At the r²SCAN level, Sr2SiS4 (P2_1) shows a total magnetic moment per atom of 0.0 μ_B/atom.
At the r²SCAN level, sodium stannate (C2/m) shows a total magnetic moment per atom of 0.0 μ_B/atom.
At the r²SCAN level, Hg6(B3O6)(BO3) (R3) shows a total magnetic moment per atom of 0.0 μ_B/atom.
At the r²SCAN level, CsSbO3 (P2_1/m) shows a total magnetic moment per atom of 0.0 μ_B/atom.
According to r²SCAN, ThRhSi (P-6m2) has a total magnetic moment per atom of 0.0 μ_B/atom.
According to r2SCAN+rVV10, Li2GaAlO4 (Pc) has a total magnetic moment per atom of 0.0 μ_B/atom.
At the r2SCAN+rVV10 level, BaAg2SnAs (I4mm) shows a total magnetic moment per atom of 0.0 μ_B/atom.
According to r2SCAN+rVV10, CdSnSiS4 (I-4) has a total magnetic moment per atom of 0.0 μ_B/atom.
At the r²SCAN level, AuCd3 (P6_3cm) shows a total magnetic moment per atom of 0.0 μ_B/atom.
At the r²SCAN level, Tl4ZnCl6 (R-3c) shows a total magnetic moment per atom of 0.0 μ_B/atom.
According to r²SCAN, NiCd (P4/mmm) has a total magnetic moment per atom of 0.0 μ_B/atom.
According to r2SCAN+D4, LuBiS2I2 (Pmmn) has a total magnetic moment per atom of 0.0 μ_B/atom.